Simulation summary

## trigonal cesium lead iridium hydride CsPbIrH6 (P3m1), neutral Pb vacancy, 72-atom cell, from the pure elements
LDA results
remark: doubtful: it includes the strain energy of another functional's geometry
E_form: 1.88 eV

## Ca2AuGa (P4/mmm), neutral Ca vacancy, 32-atom cell, from the pure elements
HSE06 results
remark: doubtful: it includes the strain energy of another functional's geometry
E_form: 0.95 eV

## GaAlPSb (P3m1), neutral Sb-on-P antisite (site 1 of 3), 48-atom cell, from the pure elements
HSE06 results
remark: doubtful: it includes the strain energy of another functional's geometry
E_form: 0.47 eV

## tetragonal U2O2Te (I4/mmm), neutral Te interstitial, 25-atom cell, from the pure elements
PET-OMat-S (machine-learned potential) results
E_form: 0.58 eV

## rhombohedral ordered Cd0.6Zn0.4Se0.8Te0.2 (R3m), neutral Zn vacancy (next to 4 Se), 40-atom cell, from the pure elements
vdW-DF2 results
remark: doubtful: it includes the strain energy of another functional's geometry
E_form: 2.38 eV

## triclinic Sb6S2Se4Te3 (P1), neutral Se vacancy (site 1 of 4), 30-atom cell, from the pure elements
rev-vdW-DF2 results
E_form: 1.45 eV

## monoclinic intermetallic Mg3IrZn8 (Cm), neutral C in an interstitial position, 36-atom cell, from the pure elements
PBEsol results
E_form: 3.06 eV

## orthorhombic ordered SnS0.5Se1.5 (Pmn21), neutral Sn vacancy (next to 2 S and 4 Se), 24-atom cell, from the pure elements
r2SCAN results
remark: doubtful: it includes the strain energy of another functional's geometry
E_form: 2.86 eV

## monoclinic vanadium iridium cobalt silicide V2IrCoSi2 (Pm), neutral vanadium vacancy (site 1 of 8), 48-atom cell, from the pure elements
N12 results
remark: doubtful: it includes the strain energy of another functional's geometry
E_form: 4.55 eV

## C15 ZrFe2 (Fd-3m), neutral Fe vacancy, 24-atom cell, Fe-rich
PBEsol results
E_form: 2.82 eV

## tetragonal GaGe2Sb (I-42d), neutral Li in an interstitial position, 32-atom cell, from the pure elements
SevenNet-0 (machine-learned potential) results
E_form: -0.73 eV

## monoclinic ordered Sc0.875Al0.125N (P2/m), neutral Sc vacancy (site 2 of 5), 32-atom cell, from the pure elements
PBEsol results
remark: doubtful
E_form: 9.84 eV

## orthorhombic hafnium antimonide Hf5Sb3 (Fmmm), neutral Sb antisite on the Hf site (4-fold site), 32-atom cell, Hf-rich
r2SCAN results
E_form: 5.17 eV

## Ba2ScTiO6 (Fm-3m), neutral H interstitial, 30-atom cell, from the pure elements
r2SCAN results
E_form: -1.75 eV

## tetragonal intermetallic MgScPd6 (P4/mmm), neutral Pd antisite on the Mg site, 32-atom cell, from the pure elements
r2SCAN+rVV10 results
E_form: 1.67 eV

## monoclinic intermetallic LaPd6Cu6 (C2/m), neutral Pd vacancy (site 3 of 3), 26-atom cell, from the pure elements
optB88-vdW results
remark: doubtful: it includes the strain energy of another functional's geometry
E_form: 1.44 eV